r2SCAN gives CaSc4In5 (P4/mmm) an elastic constant (C11) of 69.0 GPa, an elastic constant (C12) of 57.3 GPa, an elastic constant (C13) of 57.7 GPa, an elastic constant (C33) of 71.4 GPa, an elastic constant (C44) of 54.6 GPa and an elastic constant (C66) of 55.6 GPa.
HSE06 predicts that KAl(SO4)2 (C2/m) has a theoretical least direct gap of 7.93 eV and a theoretical band gap with spin-orbit coupling of 7.85 eV.
r2SCAN predicts that ZrPd6Pt2 (C2/m) has a width of hyperbolic range of 0.00 eV and a mean interband ε2 from 800 to 2500 nm of 57.
HSE06 predicts that KHgI3·H2O (Pna21) has a theoretical band gap of 2.63 eV.
r²SCAN+rVV10 predicts that orthorhombic Rb2AgMnS4 (Fddd) has a magnetisation of 0.11 T.
r2SCAN gives tetragonal Sc5GaSi2 (I4/mcm) a volume of 20.0 Å³/atom.
r2SCAN gives tetragonal La2Ag3 (I4/mmm) a mean Bader basin volume (La) of 24.2 Å³ and a mean Bader basin volume (Ag) of 26.4 Å³.
r²SCAN+U gives mullite-type SmMn2O5 a bulk over shear modulus of 2.01, a longitudinal sound speed of 6.82 km/s, a transverse sound speed of 3.73 km/s, a mean sound speed of 4.16 km/s, a Debye temperature of 552 K and a minimum lattice thermal conductivity of 1.6 W/(m K).
r²SCAN+rVV10 gives Ga2GeBr8 (C2/m) an energy above hull of 12 meV/atom, a cohesive energy of 2.82 eV/atom and a density of 4.05 g/cm³.
r²SCAN+rVV10 predicts that tetragonal CsBa2SnS4Cl (I4/mcm) has a mean Bader basin volume (Cs) of 35.6 Å³, a mean Bader basin volume (Ba) of 26.2 Å³, a mean Bader basin volume (Sn) of 18.2 Å³, a mean Bader basin volume (S) of 33.1 Å³ and a mean Bader basin volume (Cl) of 30.8 Å³.
r2SCAN predicts that orthorhombic BaSi6 (Cmcm) has a permittivity at 633 nm (ε1) of 14 and a permittivity at 633 nm (ε2) of 9.9.
r2SCAN gives tetragonal Gd2SnH2 (I4/mmm) a wavelength (dip in reflectance) of 520 nm and a reflectance (dip in reflectance) of 43 %.